compound; space group; lab value; theory; result
KNa2BP2; C2/m; -; r2SCAN+rVV10; "mass density 1.76 g/cm³; formation energy ΔEcp relative to the most competing phases 20 meV atom⁻¹; cohesive energy Ec 3.24 eV atom⁻¹"
NdMnO3; Pnma; -; r2SCAN; "mass density 6.97 g/cm³; formation energy ΔEcp relative to the most competing phases -56 meV atom⁻¹; DOS at the Fermi level 0.10 per eV per atom"
ZrHg₃; No. 221; -; r2SCAN+rVV10; "mass density 13.68 g/cm³; formation energy ΔEcp relative to the most competing phases -16 meV atom⁻¹; cohesive energy Ec 2.22 eV atom⁻¹; DOS at the Fermi level 0.79 per eV per atom"
scheelite-type rubidium perrhenate; -; density = 4.99 g/cm³ (H0_4); r2SCAN; "mass density 4.95 g/cm³; formation energy ΔEcp relative to the most competing phases -184 meV atom⁻¹; cohesive energy Ec 5.33 eV atom⁻¹"
tetragonal SiS2; I-42d; SiS2 (orthorhombic, Ibam): density = 2.02 g/cm³; r2SCAN+D4; "mass density 2.34 g/cm³; formation energy ΔEcp relative to the most competing phases 8 meV atom⁻¹"
cadmium oxide (CdO); No. 136; CdO (Fm-3m): density = 8.15 g/cm³ (293 K, crystalline), cohesive energy = 148 kcal/mol (six-coordinate structure); r2SCAN; "mass density 6.28 g/cm³; cohesive energy Ec 3.10 eV atom⁻¹"
lead(II) oxide (PbO); No. 129; density = 9.35 g/cm³ (litharge (tetragonal)), cohesive energy = 3.4214 eV per atom (red, 0 K); r2SCAN; "mass density 8.74 g/cm³; formation energy ΔEcp relative to the most competing phases -196 meV atom⁻¹; cohesive energy Ec 4.08 eV atom⁻¹"
3R-zirconium dichloride; -; -; r2SCAN+rVV10; "mass density 4.19 g/cm³; formation energy ΔEcp relative to the most competing phases -103 meV atom⁻¹; cohesive energy Ec 4.91 eV atom⁻¹"
LiTi₃N₄; No. 12; -; r2SCAN; "mass density 4.61 g/cm³; formation energy ΔEcp relative to the most competing phases -30 meV atom⁻¹"
Li2BeF4; Fd-3m; -; r2SCAN+rVV10; "mass density 2.89 g/cm³; cohesive energy Ec 4.88 eV atom⁻¹"
PtInAl; No. 123; -; r2SCAN; "mass density 9.58 g/cm³; formation energy ΔEcp relative to the most competing phases 34 meV atom⁻¹; cohesive energy Ec 4.66 eV atom⁻¹; DOS at the Fermi level 0.37 per eV per atom"
SnSiO₄; No. 65; -; r2SCAN; "mass density 5.92 g/cm³; formation energy ΔEcp relative to the most competing phases 212 meV atom⁻¹; cohesive energy Ec 5.45 eV atom⁻¹"